* orthorhombic Hf2 Ir5 Pt1 (space group #55), neutral vacant Ir site (site 1 of 3), 32 atoms/cell: DFT (r2SCAN) avg. 1NN radial relaxation around the defect (+ outward, − inward) -0.018 Å, maximum displacement of a host atom from its unrelaxed position 0.080 Å
* monoclinic Cu3 Pd4 Sn2 (space group #12), neutral vacant Sn site, 36 atoms/cell: DFT (r2SCAN) avg. 1NN radial relaxation around the defect (+ outward, − inward) -0.082 Å, maximum displacement of a host atom from its unrelaxed position 0.256 Å
* tetragonal ordered Mg₀.₅Cd₀.₅S (space group #115), neutral Cd-on-S antisite, 32 atoms/cell: DFT (r2SCAN) avg. 1NN radial relaxation around the defect (+ outward, − inward) 0.254 Å, maximum displacement of a host atom from its unrelaxed position 0.395 Å
* monoclinic Ag1 Au2 Pd6 (space group #12), neutral vacant Au site, 36 atoms/cell: DFT (r2SCAN) avg. 1NN radial relaxation around the defect (+ outward, − inward) -0.053 Å, maximum displacement of a host atom from its unrelaxed position 0.099 Å
* Ag14GaSn (space group Amm2), neutral Ag vacancy (site 4 of 7), 32-atom cell: DFT (r2SCAN) avg. 1NN radial relaxation around the defect (+ outward, − inward) -0.029 Å, maximum displacement of a host atom from its unrelaxed position 0.059 Å
* ZrFeRhGa (space group F-43m), neutral Zr-on-Ga antisite, 32-atom cell: DFT (r2SCAN) avg. 1NN radial relaxation around the defect (+ outward, − inward) -0.005 Å, maximum displacement of a host atom from its unrelaxed position 0.066 Å
* Ba4NiSbO8 (space group Cmmm), neutral O vacancy (next to 1 Sb), 28-atom cell: DFT (r2SCAN) avg. 1NN radial relaxation around the defect (+ outward, − inward) 0.024 Å, maximum displacement of a host atom from its unrelaxed position 0.085 Å
* PdAu3 (space group Pmm2), neutral Pd-on-Au antisite (site 2 of 3), 32-atom cell: DFT (r2SCAN) avg. 1NN radial relaxation around the defect (+ outward, − inward) -0.018 Å, maximum displacement of a host atom from its unrelaxed position 0.028 Å